First-principles data

Crystal; System; Functional; Remark; Layer-resolved ECoN averaged over both slab faces, cation layer 1 from the surface; Layer-resolved ECoN averaged over both slab faces, cation layer 2 from the surface
P-3m1 hexagonal La₂O₃ (0001) film, free-standing, 4 cation layers; indexing cell 3.9 × 3.9 × 6.1 Å, biaxial strain: -2%, adsorbates: none; r²SCAN+rVV10; not checked against measurements; 4.7; 5.9